At the r2SCAN meta-GGA level, Co₃FePd₃ in #44 (remark: doubtful: it relaxed to a cell whose proportions differ from the given one's by over 8%) shows a density of states within about 0.2 eV of the Fermi energy of 0.695 states/eV per atom, a spin polarisation of the electronic states near the Fermi level of -64.25 % and a maximum spin magnetic moment on a single atom of 3.241 μ_B. At the BEEF-vdW level, a neutral C vacancy (VC) (site 2 of 6) in C₃Si₂Ti in #8 (calculated in a cell of 48 atoms) shows a net magnetic moment of the simulation cell (spin only) of 2 μ_B and a maximum spin magnetic moment on a single atom of 0.500 μ_B. At the r2SCAN meta-GGA level, ZrTi7N8 in Cmmm shows a lattice constant a of 6.064 Å, a b-axis lattice constant of 8.562 Å and a c lattice constant of 6.062 Å. At the LAK level, Mg2Pt5P2 in P4/mmm shows a ΔE_f of -0.69 eV per atom. At the HSE06+D3 level, Br₆SnZr in #12 (remark: doubtful) shows an electron effective mass m* of 1.02 m0. At the HSE12 level, the (100) surface plane of Ge₅Si in #4 (11.8 Å film with H-terminated surfaces) shows a conduction band minimum below the vacuum level of 3.52 eV. According to r2SCAN meta-GGA, Al at the Pb position (AlPb) (site 3 of 3) in Hf₃O₁₂Pb₄Ti in #6 (1 of 8 replaced) has a computed widest gap in the density of states around E_F of 1.938 eV and a computed energy of the lowest unoccupied state relative to the highest occupied state of 1.241 eV. According to PET-OMat-S (machine-learned potential), MnPdPt₃Zn₃ in #47 has a ΔE_f of -0.53 eV per atom. According to DFT (PBEsol), the (110) surface plane of HfN₂Sc in #123 (4.5 Å thin film) has an E_surf of 1.68 J/m^2. At the vdW-DF3-opt1 level, As at the Pt position (AsPt) in Al₃Pt₂ in #164 (1 of 18 replaced) shows a density of states within about 0.4 eV of the Fermi energy of 0.235 states/eV per atom. At the DFT (PBEsol) level, a neutral O vacancy (Vac_O) (next to 4 Y) in O₁₂VY₆ in #148 (38-atom host supercell, chemical potentials taken from the elemental phases) shows a defect formation enthalpy ΔH_f of 0.11 eV. At the HSE06 hybrid DFT level, GeP₃SbSiZn₂ in #1 shows a Debye temperature from elastic wave velocities of 396.9 K. According to HSE06 hybrid DFT, IrPdNi2Si2 in P4mm has a density of states within about 0.4 eV of the Fermi energy of 0.244 states/eV per atom. At the PET-OMAD-S (machine-learned potential) level, PdPt4Ag3 in Amm2 shows an incompressibility of 188 GPa. At the r2SCAN meta-GGA level, a neutral Y vacancy (VY) in Au₂GaMg₃Y₃ in #189 (27-atom host supercell, chemical potentials taken from the elemental phases) shows a defect formation enthalpy ΔH_f of 2.81 eV. At the WC level, Sn at the Al position (SnAl) (site 1 of 2) in Al₃As₄Ga in #121 (1 of 15 replaced) (remark: doubtful: it includes the strain energy of another functional's geometry) shows a substitution energy of 1.58 eV.